DFT results

formula	symmetry	functional	cell volume per atom [Å^3/atom]
In3AsSe6	P-1	r²SCAN+rVV10	27.3
BaMg2Cl6 (barium magnesium chloride)	P-31m	r2SCAN	27.4